r2SCAN predicts that phosphorus substituting for sulfur in a sheet of Nb2CS2 (12.5% P) has a density of electronic states g(E) within roughly 0.4 eV on either side of the Fermi level of 0.278 states/eV per atom.

r2SCAN predicts that a neutral vacancy on the zirconium sublattice (next to 2 C and 4 N) in Zr2CN in P4/mmm (32-atom cell) has a density of electronic states g(E) within roughly 0.4 eV on either side of the Fermi level of 0.187 states/eV per atom.

r2SCAN gives the titanium tantalum aluminum carbide TiTaAlC in P-3m1 a density of electronic states g(E) within roughly 0.4 eV on either side of the Fermi level of 0.293 states/eV per atom.

PBE predicts that CuPt3Al12 in Im-3m has a density of electronic states g(E) within roughly 0.4 eV on either side of the Fermi level of 0.393 states/eV per atom and a CuAl3–PtAl3 mixing energy (Pm-3m endmembers as reference) of -3.006 meV atom⁻¹.

PBE+D3(BJ) predicts that P substituting for Se in PtSeTe in P3m1 (11.1% P) has a density of electronic states g(E) within roughly 0.4 eV on either side of the Fermi level of 0.312 states/eV per atom.

r2SCAN predicts that tungsten substituting for hafnium (3-fold site) in hafnium carbide Hf8C5 in R-3m (1 in 16) has a density of electronic states g(E) within roughly 0.4 eV on either side of the Fermi level of 0.329 states/eV per atom.

LDA predicts that copper substituting for nickel (next to 4 Co, 4 Ni and 4 Pt) in intermetallic Co3Pt2Ni3 in P-4m2 (under +0.8% of biaxial strain in the (001) plane, 16.7% Cu) (remark: doubtful) has a density of electronic states g(E) within roughly 0.4 eV on either side of the Fermi level of 1.306 states/eV per atom and a total spin moment per cell of 13.3 Bohr magnetons.

LAK gives the tungsten ruthenium iridium oxide WRuIr2O8 in Cmmm a density of electronic states g(E) within roughly 0.4 eV on either side of the Fermi level of 0.287 states/eV per atom.

PBE predicts that a neutral Mo-on-Ga antisite in A15 Mo3Ga in Pm-3n (32-atom cell) has a density of electronic states g(E) within roughly 0.4 eV on either side of the Fermi level of 0.551 states/eV per atom.

PBEsol+SOC predicts that oxygen substituting for carbon (next to 6 Ta) in tantalum hafnium carbide Ta3Hf2C5 in I4/mmm (20% O) has a density of electronic states g(E) within roughly 0.4 eV on either side of the Fermi level of 0.413 states/eV per atom.

PBE+D3 gives a neutral vacancy on the silicon sublattice in CdSiAs2 (cadmium silicon arsenide) in R3m (28-atom cell) a density of electronic states g(E) within roughly 0.4 eV on either side of the Fermi level of 0.272 states/eV per atom.

PBEsol gives a neutral Ti vacancy (site 3 of 3) in a sheet of ZrTi3Te4P2 (20-atom cell) a density of electronic states g(E) within roughly 0.4 eV on either side of the Fermi level of 0.532 states/eV per atom.

SCAN gives Hf substituting for Ti in C54 TiGe2 in Fddd (8.33% Hf) a density of electronic states g(E) within roughly 0.4 eV on either side of the Fermi level of 0.371 states/eV per atom.

PBE predicts that tungsten substituting for molybdenum in double perovskite barium iron molybdate (1 in 4) has a density of electronic states g(E) within roughly 0.4 eV on either side of the Fermi level of 0.218 states/eV per atom, a spin polarization near the Fermi level of -97.59 %, a total spin moment per cell of 16 Bohr magnetons and a largest local magnetic moment (spin contribution) of 3.575 Bohr magnetons.

LDA predicts that VSi2 in P3112 has a density of electronic states g(E) within roughly 0.4 eV on either side of the Fermi level of 0.467 states/eV per atom.

PBE predicts that a neutral vacancy on the carbon sublattice (next to 6 Nb) in titanium niobium aluminum carbide Ti3Nb3Al2C4 in P-3m1 (48-atom cell) has a density of electronic states g(E) within roughly 0.4 eV on either side of the Fermi level of 0.355 states/eV per atom.

PBEsol gives mercury substituting for platinum in PtAsCu6 in Fm-3m (1 in 4) a density of electronic states g(E) within roughly 0.4 eV on either side of the Fermi level of 0.374 states/eV per atom.

PBEsol predicts that a neutral vacancy on the iridium sublattice in intermetallic IrCu in P4/mmm (32-atom cell) has a density of electronic states g(E) within roughly 0.4 eV on either side of the Fermi level of 1.287 states/eV per atom.

r2SCAN gives a neutral vacancy on the hafnium sublattice (next to 6 Hf, 2 Y and 4 Zr) in intermetallic YHf2Zr in Pmm2 (32-atom cell) a density of electronic states g(E) within roughly 0.4 eV on either side of the Fermi level of 1.017 states/eV per atom.

PBEsol gives ordered Zr0.5Ti0.5Si in P21/m (under +1% of biaxial strain in the (100) plane (on the ordered crystal's own axes)) a density of electronic states g(E) within roughly 0.4 eV on either side of the Fermi level of 0.400 states/eV per atom.

LDA gives the lithium strontium lead nitride Li2SrPbN2 in Fmmm a density of electronic states g(E) within roughly 0.4 eV on either side of the Fermi level of 0.158 states/eV per atom.

LAK gives Zr2Hf2C3N in R3m a density of electronic states g(E) within roughly 0.4 eV on either side of the Fermi level of 0.140 states/eV per atom.

r²SCAN+rVV10 gives a neutral vacancy on the tungsten sublattice in WTaS2Se2 in P3m1 (24-atom cell) a density of electronic states g(E) within roughly 0.4 eV on either side of the Fermi level of 0.607 states/eV per atom.

vdW-DF predicts that a neutral Mg vacancy in hcp Mg in P63/mmc (36-atom cell) has a density of electronic states g(E) within roughly 0.4 eV on either side of the Fermi level of 0.398 states/eV per atom.